Calculated properties

r²SCAN on HSE06 geometries gives a defect pair of substitutional N on the O site and substitutional N on the O site (N_O–N_O) in HfZrO4 (hafnium zirconate) in Pc (polar orthorhombic phase, Hf and Zr in alternate (001) planes, charge -1, spin 1/2, on the O site with 2 Hf and 1 Zr at a mean 2.11 Å and the O site with 2 Hf and 2 Zr at a mean 2.19 Å, about C1 symmetry, nucleus: O with 2 Zr at 2.02 to 2.22 Å and 1 Hf at 2.11 Å, 2.86 Å from the atom with the most spin) (remark: this charge is never the stable one; the sign means little, as η is near 1) a ¹⁷O quadrupole coupling constant of 1.54 MHz.
r²SCAN on HSE06 geometries predicts that substitutional Co on the Ti site (Co_Ti) in anatase (titania) (charge 0, spin 1/2, about C2v symmetry, nucleus: O with 2 Ti at 1.90 to 1.98 Å and 1 Co at 1.91 Å, 1.91 Å from the atom with the most spin, mean of 2 alike) (remark: a lower, rearranged state exists) has a ¹⁷O quadrupole coupling constant of -4.70 MHz and a Voronoi spin population of the atom of -0.029 electrons.
DD-PBE0 on HSE06 geometries predicts that S on O's site next to Ti on Hf's site in monoclinic HfO2 in P21/c (charge -2, spin 1, on the O site with 3 Hf at a mean 2.08 Å, about C1 symmetry, nucleus: O with 3 Hf at 2.10 to 2.19 Å and 1 Ti at 2.28 Å, 2.28 Å from the atom with the most spin) (remark: the sign means little, as η is near 1) has a ¹⁷O quadrupole coupling constant of -0.60 MHz.
r²SCAN on HSE06 geometries predicts that Mg on Ga's site next to Sn on Ga's site in beta-Ga2O3 in C2/m (charge +1, spin 1/2, on the Ga site with 6 O at a mean 2.00 Å and the Ga site with 6 O at a mean 2.00 Å, about C1 symmetry, nucleus: O with 2 Ga at 1.92 to 2.09 Å and 1 Mg at 2.12 Å, with the most spin) has a ¹⁷O quadrupole coupling constant of -10.9 MHz and a Voronoi spin population of the atom of 0.725 electrons.
r²SCAN on HSE06 geometries predicts that substitutional Nb on the Al site (Nb_Al) in alpha-aluminium oxide (charge -1, spin 3/2, about C3 symmetry, nucleus: O with 3 Al at 1.81 to 1.98 Å and 1 Nb at 2.16 Å, 2.16 Å from the atom with the most spin, mean of 3 alike) has a ¹⁷O quadrupole coupling constant of 2.43 MHz and a Voronoi spin population of the atom of 0.082 electrons.
r²SCAN on HSE06 geometries predicts that a defect pair of substitutional Ta on the Zr site and substitutional Hf on the Zr site (Ta_Zr–Hf_Zr) in m-zirconium oxide (charge 0, spin 1/2, about C1 symmetry, nucleus: O with 3 Zr at 2.17 to 2.25 Å and 1 Ta at 2.23 Å, 2.23 Å from the atom with the most spin) has a ¹⁷O quadrupole coupling constant of -1.42 MHz and a Voronoi spin population of the atom of 0.025 electrons.
r²SCAN on HSE06 geometries gives Ge on Si's site next to interstitial Cu in α-quartz SiO2 in P3221 (charge +2, spin 1/2, about C1 symmetry, nucleus: O with 2 Si at 1.63 to 1.66 Å, 2.46 Å from the atom with the most spin) a ¹⁷O quadrupole coupling constant of -4.55 MHz and a Voronoi spin population of the atom of 0.018 electrons.
r²SCAN on HSE06 geometries gives a defect pair of an Y vacancy defect and substitutional F on the O site (Vac_Y–F_O) in bixbyite yttrium(III) oxide (charge -1, spin 1/2, on the Y site with 6 O at a mean 2.28 Å, about C1 symmetry, nucleus: O with 3 Y at 2.15 to 2.21 Å, 3.19 Å from the atom with the most spin) (remark: this charge is never the stable one) a ¹⁷O quadrupole coupling constant of -1.82 MHz and a Voronoi spin population of the atom of 0.044 electrons.
r²SCAN on HSE06 geometries predicts that a defect pair of substitutional Ga on the Ge site and substitutional Al on the Ge site (Ga_Ge–Al_Ge) in tetragonal germanium oxide (charge -1, spin 1/2, about Cs symmetry, nucleus: O with 3 Ge at 1.89 to 1.90 Å, 2.64 Å from the atom with the most spin, mean of 2 alike) has a ¹⁷O quadrupole coupling constant of 7.31 MHz and a Voronoi spin population of the atom of 0.030 electrons.
r²SCAN on HSE06 geometries gives Ni on Mg's site in MgO in Fm-3m (charge -1, spin 1/2, about D2h symmetry, nucleus: O with 5 Mg at 2.05 to 2.09 Å and 1 Ni at 2.15 Å, 2.15 Å from the atom with the most spin, mean of 2 alike) a ¹⁷O quadrupole coupling constant of -1.05 MHz and a Voronoi spin population of the atom of 0.024 electrons.
r²SCAN on HSE06 geometries gives substitutional Ni on the La site (Ni_La) in hexagonal lanthanum(III) oxide (charge -2, spin 1/2, about C1 symmetry, nucleus: O with 4 La at 2.32 to 2.69 Å, 3.36 Å from the atom with the most spin) a ¹⁷O quadrupole coupling constant of -1.48 MHz and a Voronoi spin population of the atom of 0.012 electrons.
r²SCAN on HSE06 geometries predicts that a defect pair of an O vacancy defect and substitutional P on the Si site (Vac_O–P_Si) in HfSiO4 (hafnium orthosilicate) in I4_1/amd (charge 0, spin 1/2, about Cs symmetry, nucleus: O with 1 P at 1.61 Å and 2 Hf at 2.25 to 2.31 Å, 2.25 Å from the atom with the most spin) (remark: this charge is never the stable one) has a ¹⁷O quadrupole coupling constant of -4.90 MHz and a Voronoi spin population of the atom of 0.004 electrons.
r²SCAN on HSE06 geometries gives substitutional Os on the Zn site (Os_Zn) in wurtzite zinc(II) oxide (charge +3, spin 1/2, about Cs symmetry, nucleus: O with 1 Os at 2.02 Å and 3 Zn at 2.06 to 2.08 Å, 2.02 Å from the atom with the most spin) a ¹⁷O quadrupole coupling constant of -3.63 MHz and a Voronoi spin population of the atom of 0.058 electrons.